Task: estimate the HSE06 result for cristobalite-type BPO4.
Answer: ΔE_f -2.42 eV/atom

Q: What does r²SCAN+U give for FeTa2O6 (P42/mnm)?
A: The ΔE_f is -2.87 eV/atom.

Task: estimate the HSE06 result for RhIr2 (Pnma).
Answer: ΔE_f 0.09 eV/atom

Task: estimate the r²SCAN result for ordered Sr0.5Ca0.5NiH3 (Fm-3m).
Answer: ΔE_f -0.48 eV/atom

Task: estimate the r²SCAN+rVV10 result for In2Se (P-3m1).
Answer: ΔE_f -0.39 eV/atom

Task: estimate the r²SCAN+rVV10 result for In3Sn(PF6)3Cl2 (P1).
Answer: ΔE_f -2.47 eV/atom

Q: What does r²SCAN+U give for Pt13V8O42 (C2/m)?
A: The ΔE_f is -1.37 eV/atom.

Task: estimate the r²SCAN result for LiYbH3 (Pnma).
Answer: ΔE_f -0.57 eV/atom